## CCHCHCHCHCC* + O* -> CCHCHCCHCC* + OH* on Ru (10-15)
optB88-vdW//rev-vdW-DF2 results
remark: the same calculation in rev-vdW-DF2 missed its lab check; the barrier may be far too high, as the path may not begin at the reactant's lowest pose
activation energy Ea (reference: reactants adsorbed separately): 1.67 eV

## MoO2Br2* + H* -> MoO2Br* + HBr* on Mo (110)
RPBE//rev-vdW-DF2 results
remark: only an estimate, as no saddle converged; the top lies below the separated reactants or products
activation energy Ea (reference: reactants adsorbed separately): 2.07 eV